r²SCAN run on 4H-SiC (space group P63mc), B on Si's site next to a vacancy of C, 4H polytype, charge -1, on the C site with 4 Si at 1.88 to 1.90 Å and the Si site with 4 C at 1.88 to 1.89 Å (remark: the vacancy's electrons may be shared out unevenly) finished: average partial charge from Bader analysis of 3 carbon atoms 2.1 Å away from the defect center = -2.62 e, Bader charge of one Si atom 2.3 Å from the defect center = 1.89 e, Bader charge of one Si atom 2.5 Å from the defect center (lower value of the 2 types at that distance) = 1.74 e, net Bader charge of one silicon atom located 2.5 Å from the center of the defect, for the higher-valued of 2 kinds of site there = 1.87 e, Bader charge of one C atom 3.0 Å from the defect center = -2.74 e, average partial charge from Bader analysis of 3 silicon atoms 3.1 Å away from the defect center = 2.71 e
r2SCAN on r2SCAN+rVV10 geometries run on α-cristobalite SiO2(101) with 4.9 Q³ silanols/nm², C atom (in C8H20MoN3; bonded to N and 3 C; one of 2 alike) of the adsorbed product of the step O-Mo(NtBu)2(NMe2)* + NH3 → O-Mo(NtBu)2(NH2)* + HNMe2 (earlier: Mo(NtBu)2(NMe2)2 binds at O-H and loses NMe2 as HNMe2), surface coverage 0.61 nm⁻² (remark: the product may have lower forms) finished: C Bader charge (ground state) = 0.45 e, final-state Bader charge of C, including the core-hole charge = -0.67 e, number of electrons gained by the adsorbate on core-hole formation from Bader analysis, which overestimates the charge transfer = 0.12, peak-to-peak variation of the initial-state carbon 1s shift among like atoms = 0.19 eV
r2SCAN on r2SCAN+rVV10 geometries run on fluorinated m-HfO2(-111) at a coverage of 18.3 F atoms nm⁻², C atom (bonded to O and 2 C; one of 2 alike) of intact adsorbed acetylacetone (enol), surface coverage 0.76 nm⁻² (remark: the surface is metastable, as it has a lower form; a bond of the surface opens) finished: C Bader charge (ground state) = 0.71 e, final-state Bader charge of C, including the core-hole charge = -0.35 e, number of electrons gained by the adsorbate on core-hole formation from Bader analysis, which overestimates the charge transfer = 0.15
r2SCAN on r2SCAN+rVV10 geometries run on bare RuAl(110), C atom (in C4H4S; bonded to H and 2 C, and to Ru of the surface) of reacted thiophene (rearranged), coverage 1.00 per nm² (remark: other products may be lower) finished: C Bader charge (ground state) = -0.08 e, final-state Bader charge of C, including the core-hole charge = -1.22 e, number of electrons gained by the adsorbate on core-hole formation from Bader analysis, which overestimates the charge transfer = 0.92